Within RPA@PBEsol//r2SCAN+rVV10, HCl adsorbed on chlorinated monoclinic HfO2(-111), with 2.3 terminal Cl and 6.9 bridging Cl per nm² (coverage 0.76 per nm², intact) (remark: not checked against measurements) is found to have a ΔE_ads (negative means binding) of -0.20 eV.

HNMe2 adsorbed on a free monolayer of WSe2 (intact molecule, surface coverage 0.66 nm^-2) was studied in rev-vdW-DF2//r2SCAN+rVV10 (remark: not checked against measurements), where its ΔE_ads (negative means binding) equals -0.35 eV.

tBuOH adsorbed on α-cristobalite SiO2(101) with 4.9 single silanols per nm² (coverage 0.61 per nm², intact) was studied in r2SCAN+rVV10 (remark: this method missed its lab check), where its ΔE_ads (negative means binding) equals -0.97 eV.

ZnEt2 adsorbed on bare β-Ga2O3(010) (intact molecule, surface coverage 0.73 nm^-2) was studied in r2SCAN+rVV10 (remark: not checked against measurements; the surface is metastable, as it has a lower form; at best metastable, as a reacted form is lower in r2SCAN+rVV10), where its ΔE_ads (negative means binding) equals -2.46 eV.

SiH3(NMe2) adsorbed on Si0.5Ge0.5(100), with OH on each dimer's Si and H on its Ge, on alternate sides of the row (intact molecule, surface coverage 0.82 nm^-2) was studied in HSE06-D3//r2SCAN+rVV10 (remark: not checked against measurements; one random arrangement of the alloy), where its ΔE_ads (negative means binding) equals -0.75 eV.

F2 adsorbed on amorphous Al2O3 with 7.2 F per nm² (coverage 0.90 per nm², intact) was studied in ωB97M-V//r2SCAN+rVV10 (remark: not checked against measurements; one small patch, and a learned potential made the glass; the surface is metastable, as it has a lower form; at best metastable, as a reacted form is lower in r2SCAN+rVV10), where its ΔE_ads (negative means binding) equals -0.11 eV.

Ru(C2H5)Cp(CO)2 adsorbed on Ru(0001) precovered with 3.1 C2H5 per nm² (1.59 nm² surface supercell) was studied in rev-vdW-DF2 (remark: this method missed its lab check on clean surfaces), where its binding energy to the surface (negative if bound) equals -2.73 eV and its change in E_ads with respect to the pristine surface (positive = less strongly bound) equals 0.08 eV.

Within rev-vdW-DF2//r2SCAN+rVV10, AlMe2Cl adsorbed on bare Ge(111), with adatoms and rest atoms (2×2) (intact molecule, surface coverage 0.60 nm^-2) (remark: the same calculation in r2SCAN+rVV10 missed its lab check; counts from the monomer, though the vapour can be largely dimers) is found to have a ΔE_ads (negative means binding) of -0.96 eV.

SiH2(NEt2)2 adsorbed on Si(100)-(2×1), with one Cl on each dimer atom (intact molecule, surface coverage 0.42 nm^-2) was studied in RPBE-D3//r2SCAN+rVV10 (remark: not checked against measurements), where its ΔE_ads (negative means binding) equals -0.47 eV.

Within RPBE//rev-vdW-DF2, Al(CH3)F2 on Al-terminated γ-TiAl(110) (remark: the same calculation in rev-vdW-DF2 missed its lab check) is found to have a binding energy to the surface (negative if bound) of -1.28 eV and a formation energy relative to Al(s), CH4(g), HF(g) and H2(g) of -3.16 eV.

Al(hfac)I2 adsorbed on Al-terminated θ-CuAl2(001) (hfac: hexafluoroacetylacetonate) was studied in rev-vdW-DF2 (remark: this method missed its lab check; an adsorbate has partly split; some starts fell apart, so it may be short-lived), where its binding energy to the surface (negative if bound) equals -3.00 eV and its formation energy (against Al(s), HI(g), H2O(g), CH4(g), HF(g) and H2(g)) equals 3.11 eV.

H2 adsorbed on β-Si3N4(0001) carrying 6.0 F atoms and 6.0 NH groups per square nanometre (intact molecule, surface coverage 0.67 nm^-2) was studied in HSE06-D3//r2SCAN+rVV10 (remark: not checked against measurements), where its ΔE_ads (negative means binding) equals -0.09 eV.

atomic Cl adsorbed on Al/Ni-terminated NiAl(110) precovered with 8.5 Cl per nm² (0.94 nm² cell) was studied in r2SCAN+rVV10//rev-vdW-DF2 (remark: the same calculation in rev-vdW-DF2 missed its lab check on clean surfaces), where its binding energy to the surface (negative if bound) equals -2.47 eV and its change in E_ads with respect to the pristine surface (positive = less strongly bound) equals 0.98 eV.

Within r2SCAN+rVV10//rev-vdW-DF2, MoOCl2 adsorbed on Si-terminated tetragonal MoSi2(112) (remark: the same calculation in rev-vdW-DF2 missed its lab check; some starts fell apart, so it may be short-lived) is found to have a binding energy to the surface (negative if bound) of -4.32 eV and a formation energy relative to Mo(s), HCl(g), H2O(g) and H2(g) of -3.35 eV.

H2O adsorbed on bare diamond(100), with symmetric dimers (2×1) (coverage 0.99 per nm², intact) was studied in rev-vdW-DF2//r2SCAN+rVV10 (remark: the same calculation in r2SCAN+rVV10 missed its lab check; at best metastable, as a reacted form is lower in r2SCAN+rVV10), where its ΔE_ads (negative means binding) equals -0.24 eV.

Within ωB97M-V//r2SCAN+rVV10, W(CO)6 adsorbate on a hydroxylated TiO2(001) anatase surface with a terminal OH coverage of 4.7 per nm² (intact molecule, surface coverage 0.78 nm^-2) (remark: not checked against measurements; the real surface's reconstruction is left out) is found to have a ΔE_ads (negative means binding) of -0.62 eV.

NCCHO adsorbed on the Cu (111) facet was studied in optB88-vdW//rev-vdW-DF2 (remark: the same calculation in rev-vdW-DF2 missed its lab check), where its binding energy to the surface (negative if bound) equals -0.69 eV and its formation energy relative to NH3(g), CH4(g), H2O(g) and H2(g) equals 4.96 eV.

clean Si-Co-Si trilayer-terminated CoSi2(111) with adsorbed H2S (intact molecule, surface coverage 0.91 nm^-2) was studied in rev-vdW-DF2 (remark: not checked against measurements; at best metastable, as a reacted form is lower in r2SCAN+rVV10), where its ΔE_ads (negative means binding) equals -0.67 eV.

Within optB88-vdW//rev-vdW-DF2, Al/Rh-terminated RhAl(110) with adsorbed cyclo-CH2CH2CH2CH2CH2 (remark: the same calculation in rev-vdW-DF2 missed its lab check) is found to have a binding energy to the surface (negative if bound) of -0.64 eV and a formation energy w.r.t. CH4(g) + H2(g) of 2.84 eV.

Within optB88-vdW//rev-vdW-DF2, CH3 adsorbed on Rh(111) precovered with 1.3 acac per nm² (1.57 nm² cell, acac: acetylacetonate) (remark: the same calculation in rev-vdW-DF2 missed its lab check on clean surfaces) is found to have a binding energy to the surface (negative if bound) of -1.95 eV.

Sn(NMe2)4 adsorbed on bare monoclinic ZrO2(-111) (intact molecule, surface coverage 0.75 nm^-2) was studied in rev-vdW-DF2//r2SCAN+rVV10 (remark: not checked against measurements), where its ΔE_ads (negative means binding) equals -2.68 eV.

Within r2SCAN+rVV10//rev-vdW-DF2, AlCl3 on Al/Ir-terminated IrAl(110) (remark: the same calculation in rev-vdW-DF2 missed its lab check) is found to have a binding energy to the surface (negative if bound) of -2.29 eV and an E_f [reference phases: Al(s), HCl(g), H2(g)] of -5.41 eV.

Within vdW-DF2, pyrrole adsorbed on W(110), with half a layer of O in threefold hollows (2×1) (coverage 0.88 per nm², intact) (remark: not checked against measurements) is found to have a ΔE_ads (negative means binding) of -0.64 eV.

InEt3 adsorbed on amorphous InGaZnO4 with 6.9 OH per nm² (coverage 0.86 per nm², intact) was studied in HSE06-D3//r2SCAN+rVV10 (remark: not checked against measurements; one small patch, and a learned potential made the glass; the surface is metastable, as it has a lower form), where its ΔE_ads (negative means binding) equals -1.57 eV.

SiH2Cl2 adsorbed on bare α-MoO3(010) (coverage 0.77 per nm², intact) was studied in r2SCAN+rVV10 (remark: not checked against measurements; at best metastable, as a reacted form is lower in r2SCAN+rVV10), where its ΔE_ads (negative means binding) equals -0.31 eV.

Within rev-vdW-DF2//r2SCAN+rVV10, NH3 on the hydroxylated (111) surface of cubic bixbyite In2O3, 3.4 bridging OH nm⁻² (intact molecule, surface coverage 0.56 nm^-2) (remark: not checked against measurements) is found to have a ΔE_ads (negative means binding) of -0.99 eV.

Within RPBE//rev-vdW-DF2, surface-bound Al(C2H5)2Br on aluminum-terminated Al3Ta(110) (remark: the same calculation in rev-vdW-DF2 missed its lab check; some starts fell apart, so it may be short-lived) is found to have a binding energy to the surface (negative if bound) of -0.55 eV and a formation energy relative to Al(s), HBr(g), CH4(g) and H2(g) of 1.58 eV.

Within vdW-DF2, EtI adsorbed on TiN(111), with a full layer of O in the places of the next N, and H on one O in three (intact molecule, surface coverage 1.08 nm^-2) (remark: not checked against measurements; an idealized termination) is found to have a ΔE_ads (negative means binding) of -0.51 eV.

Within RPBE-D3//r2SCAN+rVV10, SiH4 adsorbed on AlN(10-10), with one OH on each top Al and one H on each top N (coverage 1.08 per nm², intact) (remark: not checked against measurements; the surface is metastable, as it has a lower form) is found to have a ΔE_ads (negative means binding) of -0.28 eV.

Within optB88-vdW//rev-vdW-DF2, atomic F adsorbed on N-terminated ε-TaN(10-11) (remark: the same calculation in rev-vdW-DF2 missed its lab check) is found to have a binding energy to the surface (negative if bound) of -6.28 eV and a formation energy w.r.t. HF(g) + H2(g) of -2.48 eV.

Within rev-vdW-DF2, AlMe2Cl adsorbed on bare C54-TiSi2(001) (intact molecule, surface coverage 0.64 nm^-2) (remark: not checked against measurements; the thin slab distorts; counts from the monomer, though the vapour can be largely dimers; the surface is metastable, as it has a lower form; at best metastable, as a reacted form is lower in r2SCAN+rVV10) is found to have a ΔE_ads (negative means binding) of -2.06 eV.

TiCl4 on a free-standing MoS2 monolayer (intact molecule, surface coverage 0.72 nm^-2) was studied in HSE06-D3//r2SCAN+rVV10 (remark: not checked against measurements), where its ΔE_ads (negative means binding) equals -0.71 eV.